Computed values

Calculations on a free-standing (10-10) film of hexagonal La2O3, space group P-3m1, 4 cation layers thick (2×1 slab supercell, top and bottom each binding 2 HF per 48 Å² cell, (hkl) in the 3.9 × 3.9 × 6.1 Å setting) with r²SCAN+rVV10 (remark: not checked against measurements) yield an avg. bond length of surface F (CN = 2) of 2.38 angstrom, an average Bader charge on surface F atoms bonded to 2 cations of -0.81 e, an avg. bond length of surface O (CN = 4) of 2.38 angstrom, an average Bader charge on surface O atoms bonded to 4 cations of -1.35 e, an avg. bond length of surface O (CN = 5) of 2.61 angstrom and an average Bader charge on surface O atoms bonded to 5 cations of -1.40 e.